Calculated properties

Formula; Space group; System; Method; Remark; Result
amorphous InGaZnO4 (cooled at 270 K/ps); -; "O atom (neighbours Ga at 1.77 Å (which has 4 O), Ga at 1.79 Å (4 O); 2.89 Å from the defect) at an O vacancy holding one H (charge -1; as H on metal; the missing O was bonded to 2 In and 2 Ga; nearest metals Ga at 1.8 Å, Ga at 2.3 Å, In at 2.5 Å, Zn at 3.4 Å and In at 3.5 Å)"; r²SCAN ΔSCF; "not checked against measurements; a learned potential made the glass; the structure isn't a minimum in HSE06; it may ionize in a larger cell; metals trap two of the electrons, and in HSE06 such forms are almost never as stable as charge +1; includes a lasting rearrangement of the glass; without the cell's charged background, about 0.2 eV higher per unit of positive charge"; O 1s BE shift vs. mean O BE of the defect-free film -0.46 eV
SiO₂-on-silicon system with (001) substrate orientation; -; "O atom (bonded to 2 Si at 1.63 Å with an angle of 130°; 3.1 Å from the defect's centre; 2.9 Å into the amorphous SiO2 from the interface) at a Si dangling bond (backed by three Si, a model of the Pb1 centre) with added NH2 (charge 0; 0.6 Å into the amorphous SiO2 from the interface) in a stack"; HSE06 ΔSCF; "atoms' shifts narrowly missed their lab check; one small model of the interface"; ΔEB(O 1s) referenced to the average line position inside the a-SiO₂ layer without the defect -0.10 eV
β-gallia; C2/m; N–vacancy complex (NO–VO), charge +1, on the Ga site with 4 O at 1.84 to 1.87 Å, the O site with 4 Ga at 1.87 to 2.08 Å and the O site with 4 Ga at 1.87 to 2.08 Å, atom: O with 4 Ga at 1.89 to 2.06 Å, 2.1 Å from the defect; r²SCAN ΔSCF; such values missed their lab check; "O 1s core-level shift relative to the same site in the perfect crystal 0.90 eV; O 1s core-level binding energy shift relative to the average over O sites in the perfect crystal 0.68 eV; initial-state contribution to the O 1s core-level shift relative to the same site in the perfect crystal 1.07 eV; final-state contribution to the O 1s core-level shift relative to the same site in the perfect crystal -0.17 eV"
α-cristobalite SiO2(101) with 4.9 single silanols per nm²; -; "O atom (in C4H10AlO4; bonded to C and O; accepting an H bond from O) of the adsorbed product of the step O-AlMe(OiPr)* + O3 → O-Al(OiPr)(OOOMe)* (earlier: AlMe2(OiPr) monomer binds at O-H and loses Me as CH4), coverage 0.61 per nm²"; HSE06 ΔSCF on r²SCAN+rVV10 geometries; "not checked against measurements; the product may have lower forms; less sure, as electrons probably drifted into a level that the hole pulls down"; O 1s CLS vs. O-bonded O in gas-phase O₃ -1.99 eV
unpassivated silicon (100) in the p(2×2) tilted-dimer structure; -; O atom (bonded to H and C) of intact adsorbed acetic acid, adsorption density 0.85 nm⁻²; HSE06 ΔSCF on r²SCAN+rVV10 geometries; not checked against measurements; O 1s BE shift (ref. O bound to H and C in AcOH gas) -3.03 eV